Computed values

formula & symmetry & system & expt. & method & ionization potential [eV] \\
\hline
InGaAlSb3 & P3m1 & (11-20) surface, 6.6 Å film & - & DFT-HSE06 & 5.1 \\
SnGe3 & R3m & (11-20) surface, 8.3 Å film, hydrogen-capped & - & DFT-PBEsol & 4.5 \\
WMoTe4 & - & sheet & - & rev-vdW-DF2 & 5.0 \\
HgMgS3Zn(11-20) slab & P3m1, trigonal & 6.0 Å slab & - & revPBE & 5.8 \\
MgO2Zn(11-20) slab & P3m1, trigonal & 4.9 Å slab & - & DFT-PBE & 5.6 \\
GeS2Sb2Te2 & R3m, rhombohedral & free-standing 2D crystal, 1-layer & - & DFT-HSE06 & 5.2 \\
HfO4Si(100) slab & P4/nbm, tetragonal & 5.0 Å slab & - & DFT-r2SCAN & 7.8 \\
monoclinic GaInO3(100) slab & C2/m, monoclinic & 6.3 Å slab & - & HSE06@PBE & 8.0 \\
Mo2S3Se & P21/m, monoclinic & free-standing 2D crystal, 2-layer slab & - & DFT (LDA) & 5.9 \\
SnGeSb4Te8 & C2/m & sheet, 1 layer & - & vdW-DF-cx & 4.8 \\
Pb2STe(11-20) slab & R-3m, rhombohedral & 4.4 Å slab & - & DFT (LDA) & 4.9 \\
C2Ca(001) slab & I4/mmm, tetragonal & 9.5 Å slab & - & DFT-HSE06 & 7.0 \\
KCl & - & (110) film, about 8 Å thick, with Na for the outermost K & - & DFT-HSE06 & 6.9 \\
B3 AlP(110) slab & - & 13.6 Å slab & - & DFT-PBE & 5.7 \\
rock salt PbTe(001) slab & - & 9.8 Å slab & PbTe (Fm-3m): ionisation energy = 4.9 eV (photoemission threshold) & DFT-PBEsol & 4.3 \\
corundum-type O3Ti2(0001) slab & - & 7.0 Å slab & - & DFT-r2SCAN & 3.4 \\